First-principles data

## SnSSe in Cm, nanosheet, 1 layer
LDA results
electron affinity: 5.54 eV